formula & symmetry & system & functional & remark & result \\
\hline
GeBiInSe4 & I-4m2 & - & r2SCAN & doubtful & DOS near EF (about ±0.2 eV) 0.093 states/eV per atom \\
Ru & - & - & r2SCAN+rVV10 & - & DOS near EF (about ±0.2 eV) 0.748 states/eV per atom; mean Fermi speed 7.194 10⁵ m/s \\
TaTiSi2 & Cmmm & - & LDA & - & DOS near EF (about ±0.2 eV) 0.549 states/eV per atom; mean Fermi speed 4.372 10⁵ m/s \\
YZrCl2 & - & free-standing 2D crystal, +3.6% equibiaxial in-plane strain & r2SCAN & - & DOS near EF (about ±0.2 eV) 0.742 states/eV per atom; elastic strain energy 23.21 meV per atom; mean normal membrane stress (tension positive) 3.490 N/m \\